Simulation summary

IrCo2B (space group Pnma); r²SCAN; largest atomic moment: 1.66 μB; magnetisation: 1.01 T; size of the spin polarisation at Fermi level: 59 %; lead of parallel spins over the best other order: 39 meV per magnetic atom
Ca4NaB3N6 (space group R-3m); r²SCAN; electronic permittivity by r2SCAN: 3.95
KSr4Ti2Ta6Ru16Sn8 (space group I4/mmm); r2SCAN+rVV10; energy of formation: -0.48 eV/atom
PtRe (space group R-3m); r²SCAN; bulk modulus: 346 GPa